Computed values

compound & theory & remark & result \\
\hline
bixbyite-type In$_2$O$_3$(110)–Tl(0001) interface & r2SCAN+rVV10 & this method failed a lab check: a work of adhesion's change between two substrates & work of separation W$_{sep}$ 1.11 J m-2; work of adhesion (lesser of the work of separation and twice the metal surface energy) 0.94 J m-2; θ$_c$ 0 deg \\
orthorhombic YScO$_3$(001) with a tetragonal Zn$_3$P$_2$(100) overlayer & r2SCAN+rVV10 & - & work of separation W$_{sep}$ 1.50 J m-2; shortest film–substrate distance 1.90 angstrom; dipole-induced potential shift at the interface 0.88 eV \\
tetragonal Cu$_2$ZnSiTe$_4$(001) with a cubic VIr$_3$(100) overlayer & r2SCAN+rVV10 & this method failed a lab check: work of separation & work of separation W$_{sep}$ 2.65 J m-2 \\
hexagonal LaSeF(10-10) with a monoclinic NbSb$_2$(20-1) overlayer & r2SCAN+rVV10 & this method failed a lab check: work of separation & work of separation W$_{sep}$ 0.40 J m-2 \\